Relaxed structures from a DFT study of one Hf atom on free-standing monolayer 1H-MoSe2 with a vacancy of one Mo and all its six Se neighbours

They can include metastable forms and reference structures, such as a clean host or a free molecule. Learned potentials proposed many of the starting structures, and made any amorphous part.

A slab (HfMo26Se48), relaxed in r2SCAN+rVV10:
75
Lattice="14.8664 8.5831 0 -14.8664 8.5831 0 0 0 17" pbc="T T F"
Se -1.548 4.745 6.76
Se 1.585 4.759 6.8
Se -9.954 7.531 6.802
Se 9.891 7.474 6.756
Se 3.287 7.608 6.845
Se 0.005 7.68 6.831
Se -1.654 10.513 6.817
Se 1.622 10.546 6.829
Se -6.671 13.245 6.839
Se -3.212 13.411 6.823
Se -0.054 15.435 6.79
Se 2.796 1.646 6.875
Se -4.821 4.561 6.875
Se 4.848 4.622 6.854
Se -6.585 7.523 6.852
Se 6.578 7.55 6.858
Se -3.285 7.566 6.855
Se 12.336 10.021 6.918
Se -8.414 10.39 6.868
Se 8.434 10.393 6.882
Se -4.97 10.457 6.869
Se 4.952 10.497 6.87
Se 6.637 13.272 6.851
Se 3.128 13.481 6.85
Mo 1.263 3.001 8.5
Mo -1.164 3.055 8.499
Mo -6.536 5.59 8.499
Mo -3.23 5.631 8.5
Mo 6.539 5.604 8.499
Mo 3.264 5.685 8.499
Mo 0.004 5.787 8.499
Mo 11.511 8.095 8.5
Mo -11.647 8.24 8.498
Mo -8.272 8.477 8.499
Mo -4.946 8.518 8.499
Mo 8.277 8.479 8.5
Mo -1.646 8.596 8.499
Mo 1.645 8.614 8.499
Mo 4.933 8.554 8.499
Hf 14.399 8.781 8.498
Mo 10.215 11.211 8.5
Mo -10.155 11.289 8.499
Mo -6.699 11.362 8.499
Mo -3.256 11.434 8.499
Mo -0.041 11.389 8.499
Mo 6.687 11.378 8.499
Mo 3.229 11.479 8.498
Mo -4.997 14.199 8.5
Mo 4.932 14.246 8.498
Mo -1.984 14.816 8.499
Mo 1.886 14.983 8.497
Se 2.796 1.646 10.123
Se -4.821 4.561 10.125
Se 4.848 4.622 10.144
Se -6.585 7.523 10.147
Se 6.577 7.55 10.141
Se -3.285 7.566 10.144
Se 12.343 10.019 10.081
Se -8.414 10.39 10.13
Se 8.433 10.394 10.118
Se -4.97 10.457 10.13
Se 4.951 10.498 10.128
Se 6.636 13.272 10.147
Se 3.126 13.481 10.145
Se -1.547 4.745 10.239
Se 1.586 4.759 10.199
Se -9.955 7.531 10.195
Se 9.89 7.474 10.244
Se 3.287 7.608 10.153
Se 0.005 7.68 10.167
Se -1.654 10.513 10.182
Se 1.623 10.546 10.169
Se -6.672 13.245 10.16
Se -3.211 13.411 10.176
Se -0.051 15.435 10.206

A slab (HfMo26Se48), relaxed in r2SCAN+rVV10:
75
Lattice="14.8664 8.5831 0 -14.8664 8.5831 0 0 0 17" pbc="T T F"
Se 13.296 9.488 6.742
Se 1.576 4.779 6.84
Se -3.359 13.41 6.837
Se 2.96 1.778 6.877
Se -1.646 4.554 6.892
Se -8.348 4.82 6.897
Se -4.995 4.764 6.855
Se 4.872 4.76 6.891
Se 8.215 4.804 6.876
Se -3.343 7.599 6.894
Se -0.052 7.648 6.877
Se -10.105 7.689 6.902
Se -6.702 7.657 6.883
Se 3.254 7.683 6.878
Se 6.611 7.679 6.894
Se 10.096 7.733 6.89
Se -8.395 10.515 6.893
Se -5.027 10.504 6.877
Se 8.238 10.526 6.853
Se -1.686 10.568 6.89
Se 1.562 10.598 6.892
Se 4.882 10.559 6.884
Se 3.159 13.49 6.897
Se -0.065 13.722 6.875
Hf 0.096 17.106 8.44
Mo -0.951 2.724 8.523
Mo 4.782 2.836 8.537
Mo 1.406 2.959 8.533
Mo -3.353 5.637 8.528
Mo -6.662 5.742 8.536
Mo -0.049 5.712 8.528
Mo 6.56 5.742 8.527
Mo -10.024 5.788 8.549
Mo 3.25 5.761 8.529
Mo 9.891 5.771 8.527
Mo 12.026 8.041 8.522
Mo -8.368 8.609 8.543
Mo -5.023 8.583 8.53
Mo -1.692 8.614 8.527
Mo 1.589 8.645 8.53
Mo 4.919 8.642 8.53
Mo 8.304 8.67 8.528
Mo -6.692 11.467 8.531
Mo -3.367 11.471 8.528
Mo 3.226 11.529 8.542
Mo 6.561 11.482 8.536
Mo 9.797 11.503 8.528
Mo -0.066 11.613 8.534
Mo -1.873 14.468 8.531
Mo -11.803 8.484 8.563
Mo 1.625 14.563 8.559
Se 2.993 1.812 10.199
Se -1.646 4.545 10.163
Se -8.336 4.813 10.187
Se -4.988 4.759 10.206
Se 1.571 4.786 10.224
Se 4.876 4.766 10.169
Se 8.216 4.808 10.179
Se -3.339 7.598 10.162
Se -0.055 7.646 10.179
Se -10.085 7.691 10.203
Se -6.69 7.656 10.188
Se 3.254 7.681 10.181
Se 6.614 7.677 10.162
Se 10.104 7.737 10.163
Se -8.386 10.526 10.177
Se -5.024 10.505 10.181
Se 4.888 10.55 10.188
Se 8.245 10.522 10.208
Se -1.689 10.563 10.166
Se 1.555 10.587 10.175
Se -3.365 13.411 10.224
Se 3.165 13.473 10.206
Se -0.076 13.679 10.196
Se 13.387 9.433 10.258

A slab (HfMo26Se48), relaxed in r2SCAN+rVV10:
75
Lattice="14.8664 8.5831 0 -14.8664 8.5831 0 0 0 17" pbc="T T F"
Se -1.591 4.623 6.723
Se 1.578 4.624 6.723
Se -4.937 4.728 6.69
Se 4.923 4.728 6.69
Se -8.291 4.786 6.722
Se 8.277 4.786 6.722
Se -10.08 7.649 6.723
Se -6.644 7.633 6.723
Se -3.295 7.607 6.723
Se -0.007 7.605 6.722
Se 3.281 7.608 6.723
Se 6.63 7.633 6.723
Se 10.067 7.649 6.723
Se -8.317 10.495 6.69
Se -4.948 10.52 6.723
Se -1.633 10.538 6.69
Se 1.619 10.538 6.69
Se 4.934 10.52 6.723
Se 8.303 10.494 6.69
Se -3.215 13.488 6.724
Se 3.201 13.488 6.723
Se -2.967 1.712 6.781
Se 2.952 1.712 6.781
Se -0.007 13.753 6.782
Mo -4.884 2.819 8.298
Mo 4.87 2.819 8.299
Mo -0.007 11.538 8.299
Mo -1.245 2.671 8.362
Mo 1.231 2.672 8.362
Mo -6.614 5.702 8.37
Mo -3.301 5.653 8.354
Mo -0.007 5.677 8.381
Mo 3.287 5.654 8.354
Mo 6.6 5.702 8.37
Mo -9.96 5.75 8.381
Mo 9.946 5.75 8.382
Mo -11.944 8.325 8.362
Mo 11.93 8.325 8.363
Mo -8.333 8.614 8.354
Mo -4.962 8.587 8.366
Mo -1.638 8.599 8.37
Mo 1.624 8.599 8.37
Mo 4.948 8.587 8.366
Mo 8.32 8.614 8.354
Mo -6.635 11.46 8.37
Mo -3.254 11.492 8.355
Mo 3.24 11.492 8.354
Mo 6.621 11.46 8.37
Mo -1.698 14.764 8.363
Mo 1.684 14.764 8.363
Hf -0.007 0.004 9.232
Se -1.62 4.574 9.985
Se 1.606 4.575 9.985
Se -4.923 4.69 9.993
Se 4.909 4.691 9.993
Se -8.289 4.785 10.027
Se 8.275 4.785 10.028
Se -6.653 7.642 10.004
Se -3.299 7.595 10.004
Se -0.007 7.607 10.028
Se 3.285 7.595 10.004
Se 6.639 7.642 10.004
Se -10.108 7.699 9.985
Se 10.095 7.699 9.985
Se -8.356 10.501 9.993
Se -4.935 10.523 10.004
Se 4.922 10.523 10.004
Se 8.342 10.501 9.993
Se -1.608 10.568 9.993
Se 1.594 10.568 9.993
Se -3.159 13.487 9.986
Se 3.145 13.487 9.985
Se -2.134 1.232 10.31
Se 2.121 1.232 10.309
Se -0.007 14.715 10.31

A slab (Mo26Se48, net moment 2 μB), relaxed in r2SCAN+rVV10:
74
Lattice="14.8664 8.5831 0 -14.8664 8.5831 0 0 0 17" pbc="T T F"
Se -8.192 4.729 6.839
Se -1.601 4.728 6.828
Se 1.599 4.728 6.828
Se 8.191 4.729 6.839
Se -9.969 7.569 6.811
Se 9.968 7.569 6.813
Se -0.001 7.691 6.847
Se -3.314 13.44 6.821
Se 3.313 13.44 6.82
Se -4.86 4.678 6.86
Se 4.859 4.678 6.859
Se -6.604 7.599 6.854
Se 6.604 7.599 6.854
Se -3.276 7.658 6.856
Se 3.275 7.658 6.855
Se -11.936 10.24 6.901
Se 11.93 10.241 6.902
Se -8.382 10.448 6.855
Se 8.382 10.447 6.855
Se -4.983 10.508 6.853
Se 4.982 10.508 6.852
Se -1.616 10.639 6.856
Se 1.614 10.638 6.856
Se -0.002 13.889 6.894
Mo -1.375 2.906 8.499
Mo 1.373 2.906 8.5
Mo -9.859 5.692 8.499
Mo -6.546 5.665 8.5
Mo -3.255 5.716 8.5
Mo -0.001 5.745 8.5
Mo 3.253 5.716 8.5
Mo 6.545 5.665 8.5
Mo 9.857 5.692 8.5
Mo -11.665 8.195 8.499
Mo 11.664 8.195 8.501
Mo -8.296 8.548 8.5
Mo 8.295 8.548 8.5
Mo -4.956 8.588 8.5
Mo 4.955 8.588 8.5
Mo -1.629 8.674 8.5
Mo 1.628 8.673 8.5
Mo -10.091 11.326 8.5
Mo 10.089 11.327 8.501
Mo -6.687 11.419 8.5
Mo 6.686 11.419 8.5
Mo -3.316 11.498 8.5
Mo 3.314 11.498 8.499
Mo -0.001 11.692 8.5
Mo -1.923 14.619 8.5
Mo 1.921 14.619 8.498
Se -4.861 4.678 10.141
Se 4.859 4.678 10.141
Se -6.605 7.599 10.146
Se 6.603 7.599 10.145
Se -3.276 7.658 10.145
Se 3.275 7.658 10.144
Se -11.935 10.24 10.098
Se 11.937 10.239 10.099
Se -8.383 10.447 10.145
Se 8.381 10.448 10.146
Se -4.983 10.508 10.147
Se 4.981 10.508 10.146
Se -1.616 10.639 10.144
Se 1.615 10.639 10.143
Se 0 13.89 10.103
Se -8.193 4.729 10.161
Se -1.6 4.728 10.172
Se 1.599 4.728 10.172
Se 8.19 4.729 10.161
Se -9.97 7.568 10.187
Se 9.968 7.568 10.189
Se 0 7.692 10.153
Se -3.314 13.44 10.179
Se 3.312 13.44 10.177
